With HISS, we obtain for Cl on the C site (ClC) in β-silicon carbide (overall spin moment 0 μB when the defect charge is +3, 1 μB when it is +2) (remark: such values missed their lab check) an emission linewidth at 0 K for electron capture by the +3 charge state of 0.27 eV and a PL band width W(0 K) for hole capture by the +2 state of 0.28 eV.